Calculated properties

* Ge(111) with a full H monolayer, one per outermost Ge, plus 7.2 adsorbed O per nm², removal of one surface atom as GeO(g), simulation cell with a 1.25 nm² cross-section parallel to the surface: r2SCAN+rVV10 (remark: not checked against measurements; an upper bound) removal energy of the most easily removed site found, with surface species providing any ligands 4.09 eV
* RuAl (Pm3̄m), vacancy-assisted gallium migration, Ru-substitutional, in a pair with V_Ru, rich limits at Δμ_i = 0 or zero vacancy formation energy, whichever is reached first, without other compounds: DFT-r2SCAN (remark: this method missed its lab check; an upper bound; diffusion in real samples may be far faster) Q with thermal equilibrium vacancies (Ru-rich limit) 3.92 eV, Q with thermal equilibrium vacancies (Al-rich limit) 2.50 eV
* Zn2SnO4 (P4122) with Al on 12.5% of the Zn sites (3.1×10²¹ cm⁻³), periodic array of neutral dopants, site beside 6 O, at the undoped r2SCAN lattice, no spin-orbit coupling: DFT-r2SCAN (remark: not checked against measurements) height of the Fermi level above the conduction band bottom for rigid-band doping of the pure crystal to the same free-electron density 1.912 eV, D(E_F) for rigid bands of the pure host at matched electron density 3.6e+21 per eV per cm³
* monoclinic ZrO2 (P21/c), Ag on Zr's site, net spin 1 μB at charge 0 and 0 μB at charge -1: HISS (remark: one charge is never the lowest (negative U); the same atoms are lower as another defect; this method missed its lab check) acceptor ionization energy (0/−) 1.64 eV, acceptor level (0/−) below E_c 4.50 eV
* α-cristobalite SiO2(101) with 4.9 single silanols per nm², band of the bend of NH bonded to C and Hf (mixed with the rock of CH3 bonded to N; the higher in wavenumber of 2 such; one mode per cell) at the reacting site after the step O-HfCl3* + MeNH2 → O-HfCl2(NHMe)* + HCl (earlier: HfCl4 binds at O-H and loses Cl as HCl), 1.6 nm² cell: rev-vdW-DF2 (remark: not checked against measurements; the product may have lower forms) infrared band strength per cell for out-of-plane polarisation 0.2 km/mol
* aqueous oxidation of the Si-P bond of SiH2(OH)-PH2 (a cluster model of phosphorus-doped silicon) by peracetic acid with HF, 3 extra waters included explicitly, relative to the preassociated etchant at 1 M, multistep oxidation path: r2SCAN-D4/SMD//B3LYP-D4 (remark: this method missed its lab check) relative Gibbs energy of the pre-reactive complex (25 °C, separated reactants as zero) 15.3 kJ mol⁻¹, Gibbs free energy of the intermediate (adduct) relative to the separated reactants at 25 °C 49.3 kJ mol⁻¹, relative free energy of TS2 with respect to the isolated reactants (P-O formation, Si-P and O-O bond cleavage, transfer of 2 H, at 25 °C) 52.7 kJ mol⁻¹, G(product complex) − G(separated reactants) at 25 °C -413.1 kJ mol⁻¹
* amorphous In-Zn oxide (In:Zn = 1:2), O atom (bonded to 2 In and 2 Zn; 3.20 Å from the defect) at interstitial H (charge +1; as a hydroxyl; nearest metals Zn at 2.3 Å, Zn at 2.4 Å, In at 2.5 Å, Zn at 2.5 Å and Zn at 2.6 Å): HSE06 on r2SCAN geometries (remark: such values missed their lab check; a learned potential made the glass) ¹⁷O NMR quadrupolar coupling parameter C_Q -1.85 MHz
* HfZrO₄ (P2₁), Se_{O}, ordered alloy, Wyckoff position 2a, neighbors: 2 Zr + 1 Hf + 1 O, mean distance 2.21 Å, optimal growth conditions for incorporation on this site, element-referenced chemical potentials Se: -0.21 eV, O: -3.46 eV: r2SCAN with HSE06 band edges (remark: not checked against measurements) formation energy E_f of the defect with charge +3 for a Fermi level at the top of the valence band -1.49 eV, formation energy E_f of the defect with charge +2 for a Fermi level at the top of the valence band -0.55 eV, formation energy E_f of the defect with charge +1 for a Fermi level at the top of the valence band 1.58 eV, formation energy E_f of the defect with charge 0 for a Fermi level at the top of the valence band 3.49 eV, formation energy ΔE_f with the Fermi level at the center of the bandgap 3.49 eV
* isolated slab of 6 cation layers cleaved from bulk rutile TiO₂ (P42/mnm) along the (110) plane, 2x1 cell, bare film, Al-doped at 1 Ti sites with 1 interstitial H, cell area 38 Å², dopants in the central layers: PBEsol on r2SCAN+rVV10 geometries (remark: not checked against measurements) solution energy (taking up corundum and H2O and giving off rutile TiO2) 0.044 eV per Al, abs. change in face-to-face E_vac offset (doped vs. undoped) 0.20 eV
* ZrN (Fm-3m), randomly placed Ru atoms on Zr sites, 12.0 per 100 lattice sites, or 24% of the Zr sites, atoms at rest, averaged over directions: r2SCAN + Kubo-Greenwood on PBEsol geometries (remark: the true value may be far higher, owing to localization) electrical resistivity in the T → 0 limit 385 μΩ-cm, ratio of residual resistivity ρ_0 to defect content 32 μΩ cm per % of sites
* amorphous Ga-Zn mixed oxide with a molar Ga-to-Zn ratio of 2:1, Ga atom (neighbours O at 1.89, 1.90, 1.92 and 2.31 Å; nearest metal Ga at 2.70 Å; 2.25 Å from the defect) with the most spin in its sphere at an O vacancy holding one H (charge 0; as H on metal; the missing O was bonded to 2 Ga and 1 Zn; nearest metals Zn at 1.7 Å, Ga at 1.8 Å, Ga at 2.2 Å, Zn at 3.8 Å and Zn at 3.8 Å): HSE06 on r2SCAN geometries (remark: not checked against measurements; a learned potential made the glass; the structure isn't a minimum in HSE06; it may ionize in a larger cell; this method's Ga and In couplings were 30 to 70% too small in two measured radicals; the isotropic part lacks core polarization; this form is never the stable one in HSE06) Fermi contact term of the ⁶⁹Ga nucleus 3387 MHz, ⁶⁹Ga hyperfine tensor principal component with the smallest absolute value 3318 MHz, intermediate-magnitude ⁶⁹Ga A-tensor principal component 3321 MHz, ⁶⁹Ga hyperfine principal value (largest in magnitude) 3522 MHz
* an extra W atom in amorphous SiO2, charge +2, mean over cells' lowest sites: DFT-r2SCAN (remark: this method missed its lab check; a learned potential made the glass) separation of the tungsten atom from its closest neighbor 2.06 Å